According to DFT-HSE06, the Mn-Fe compound MnFe₂ [#63] has a Θ_D (elastic) of 700.5 K.

According to DFT-r2SCAN, the barium indium phosphide BaIn₂P₂ [#166] has a Θ_D (elastic) of 282.3 K.

At the DFT (LDA) level, ordered Hg₀.₅Mg₀.₅S [#156] shows a Θ_D (elastic) of 209.5 K.

According to DFT-PBEsol, Zn₃Se₂Te [#156] has a Θ_D (elastic) of 250.6 K.

According to DFT-HSE06, the Sr-Ca-Pt-Cd compound SrCaPt₂Cd [#44] has a Θ_D (elastic) of 211.1 K.

According to DFT-PBEsol, B₂CSe [#122] has a Θ_D (elastic) of 949.3 K.

According to DFT-PBEsol, the tantalum hafnium vanadium nitride TaHfV₂N₄ [#25] has a Θ_D (elastic) of 675.1 K.

According to DFT-PBEsol, IrCu2Zn [I4/mmm] has a Θ_D (elastic) of 298.3 K.

At the DFT-PBEsol level, the potassium calcium phosphide KCaP [#129] shows a Θ_D (elastic) of 258.3 K.

According to DFT-PBEsol, the lanthanum yttrium selenide La₃YSe₆ [#156] has a Θ_D (elastic) of 180.1 K.

At the DFT-PBEsol level, BeZn₇S₅Se₃ [#156] shows a Θ_D (elastic) of 337.3 K.

At the DFT-r2SCAN level, Ba2IrNiO6 [Fm-3m] shows a Θ_D (elastic) of 436.4 K.